YAsS(0 1 0) surface in Pnma, No. 62 (thickness t = 3.8 Å) was studied in DFT-PBEsol, where its ionization potential (IP) equals 5.2 eV.

MgCu2GeSe4(1 0 0) surface in I-42m, No. 121 (thickness t = 11.4 Å) was studied in DFT-PBEsol, where its ionization potential (IP) equals 5.7 eV.

Within r2SCAN+D3(BJ)-ATM, a two-dimensional crystal of ZrS2Br2 in P-1, No. 2 (4 ML) is found to have an ionization potential (IP) of 6.3 eV.

Within rev-vdW-DF2, a two-dimensional crystal of Ga2Se5 in C2/m, No. 12 (2 ML) is found to have an ionization potential (IP) of 5.5 eV.

RbHgBr3(0 0 1) surface in C2/m, No. 12 (thickness t = 10.2 Å) was studied in rSCAN, where its ionization potential (IP) equals 6.8 eV.

Within HISS, Cs2AgCl(0 0 1) surface in Cmcm, No. 63 (thickness t = 4.9 Å) is found to have an ionization potential (IP) of 2.4 eV.

MgCd2STe2(0 1 0) surface in Cm, No. 8 (thickness t = 6.6 Å) was studied in HISS+SOC, where its ionization potential (IP) equals 6.3 eV.

Pb5S2SeTe2(0 1 0) surface in C2/m, No. 12 (thickness t = 4.4 Å) was studied in DFT-HSE06, where its ionization potential (IP) equals 5.0 eV.

MgHgI2(11-20) surface in R-3m, No. 166 (thickness t = 8.2 Å) was studied in DFT (LDA) (remark: doubtful: the cells may differ in a second way, such as a distortion that only some of them made, so their differences needn't come from the stated change), where its ionization potential (IP) equals 5.7 eV.

AuAlS2(0 1 0) surface in P2/c, No. 13 (thickness t = 3.5 Å) was studied in DFT-HSE06, where its ionization potential (IP) equals 5.9 eV.

A neutral Te vacancy (site 7 of 9) in a sheet of Bi3InSb2Te9 (30-atom cell) was studied in DFT (LDA), where its ionization potential (IP) equals 5.0 eV.

Within DFT-r2SCAN, a neutral missing selenium atom (next to 3 Bi) in a sheet of BiAsSe3 (45-atom host supercell) is found to have an ionization potential (IP) of 5.4 eV.